AuBr$_{7}$Te in P$\bar{1}$
functional: r²SCAN+rVV10
hull distance: 12 meV/atom
cohesive energy of the solid: 2.14 eV per atom
density: 4.83 g/cm³
SOC-corrected formation energy: -0.284 eV per atom

CeEuCr2O6 in Imm2
functional: r²SCAN+U
theoretical bandgap: 0.00 eV

InLa$_{2}$Ni$_{2}$Pd$_{5}$ in P4/mbm
functional: r2SCAN meta-GGA
D(E$_{F}$): 0.40 per eV per atom

MgPt$_{2}$Zn$_{3}$ in P6/mmm
functional: r2SCAN meta-GGA
DOS(E$_{F}$) (with SOC): 0.32 per eV per atom
E$_{coh}$ with spin-orbit coupling: 3.26 eV per atom

HfRu4Al3 in Pmmm
functional: r2SCAN meta-GGA
Hf 5d partial density of states at the Fermi level per eV per Hf atom: 0.19
Ru 4d partial density of states at the Fermi level per eV per Ru atom: 1.18
Al 3p partial density of states at the Fermi level per eV per Al atom: 0.18

CuAsO2 in P-1
functional: r²SCAN+rVV10
size of the As NMR quadrupolar coupling C$_{Q}$: 195 MHz
frequency of the uppermost As NQR line: 104 MHz

stannite Cu$_{2}$GeHgTe$_{4}$
functional: HSE06 hybrid DFT
theoretical bandgap: 0.37 eV

Ga$_{5}$Pt$_{3}$Y$_{2}$ in Cmc2$_{1}$
functional: r2SCAN meta-GGA
plasma frequency ω$_{p}$: 3.73 eV
root-mean-square Fermi velocity: 4.90 ×10⁵ m/s
bulk resistivity × electron mean free path: 18.6 ×10⁻¹⁶ Ω m²
minimum plasma energy ħω_p: 1.92 eV
maximum plasma frequency: 5.37 eV
resistivity × MFP along the best axis: 9.60 ×10⁻¹⁶ Ω m²

Ru$_{3}$ScTa$_{2}$ in P4/mmm
functional: r2SCAN meta-GGA
average partial charge on scandium by Bader partitioning: 1.53 e
average partial charge on tantalum by Bader partitioning: 1.25 e
average partial charge on ruthenium by Bader partitioning: -1.34 e

NaSr4Sb3O12 in P21/c
functional: HSE06 hybrid DFT
theoretical bandgap: 4.08 eV

C$_{12}$H$_{8}$MnN$_{10}$ in P$\bar{1}$
functional: r²SCAN+rVV10 shifted to the HSE06 gap
refractive index (589 nm, 35° from c): 1.62
refractive index at 589 nm in a direction 8° from the a axis: 1.72
refractive index at 589 nm for light polarized at 30° to b: 1.98

Ba2Zr6BBr17 in I4/m
functional: r²SCAN with spin–orbit coupling
valence-band spin-splitting energy: 0.00 meV
linear spin-splitting coefficient for holes: 0.00 eV Å
spin-orbit-induced spin splitting in the conduction band: 0.00 meV
conduction band spin splitting parameter α$_{c}$: 0.00 eV Å

HfRh$_{4}$Zr$_{3}$ in P4/mmm
functional: r2SCAN meta-GGA
average partial charge on hafnium by Bader partitioning: 1.63 e
average partial charge on zirconium by Bader partitioning: 1.56 e
average partial charge on rhodium by Bader partitioning: -1.58 e

Sc2ZrZn8 in Immm
functional: r2SCAN meta-GGA
Sc-site V$_{zz}$: 1.35 ×10²¹ V/m²
Sc-site field-gradient asymmetry parameter: 0.77
size of the Sc NMR quadrupolar coupling C$_{Q}$: 7.19 MHz
frequency of the uppermost Sc NQR line: 1.44 MHz
Zr-site V$_{zz}$: 7.56 ×10²¹ V/m²
Zr-site field-gradient asymmetry parameter: 0.61

Pa2ICl8 in C2/m
functional: r²SCAN+rVV10
mean Bader atomic volume of protactinium: 19.2 Å3
mean Bader atomic volume of iodine: 52.0 Å3
mean Bader atomic volume of chlorine: 33.4 Å3

F$_{2}$O$_{3}$TeTi in P2$_{1}$/m
functional: r²SCAN+rVV10
average partial charge on titanium by Bader partitioning: 2.45 e
average partial charge on tellurium by Bader partitioning: 2.54 e
average partial charge on oxygen by Bader partitioning: -1.19 e
average partial charge on fluorine by Bader partitioning: -0.72 e

ZrTiRh in P4/nmm
functional: r2SCAN meta-GGA
real dielectric function ε$_{1}$(633 nm): -2.7
imaginary part of the dielectric function at 633 nm: 33

MnPt8 in Immm
functional: r2SCAN meta-GGA
bulk modulus: 251 GPa

Ba2LaIn3 in Cmmm
functional: r2SCAN meta-GGA
Ba 5d partial density of states at the Fermi level per eV per Ba atom: 0.31
La 5d partial density of states at the Fermi level per eV per La atom: 0.53
La 4f partial density of states at the Fermi level per eV per La atom: 0.069
In 5s partial density of states at the Fermi level per eV per In atom: 0.037
In 5p partial density of states at the Fermi level per eV per In atom: 0.40

B$_{12}$BrH$_{12}$K$_{3}$ in R$\bar{3}$m
functional: r2SCAN meta-GGA
average volume per atom: 11.4 Å^3/atom

S$_{2}$SnY$_{4}$ in Cmcm
functional: r²SCAN+rVV10
absorptive part of the interband relative permittivity at 3 eV: 9.0
absorptive part of the interband relative permittivity at 5 eV: 6.3

Fe8Co2Ge in C2/m
functional: r2SCAN meta-GGA
m(Co): 2.01 μB
m(Ge): -0.09 μB

LaMnO$_{6}$RbW in P2$_{1}$
functional: r²SCAN+U
hull distance: 0.0 meV/atom
density: 6.96 g/cm³

FeHf$_{6}$Rh$_{5}$ in Cmmm
functional: r2SCAN meta-GGA
mean Bader atomic volume of hafnium: 13.5 Å3
mean Bader atomic volume of iron: 16.9 Å3
mean Bader atomic volume of rhodium: 21.3 Å3